Calculated properties

## CuGe3Se4 in Pmn2_1
r2SCAN meta-GGA results
calculated Eg: 0.00 eV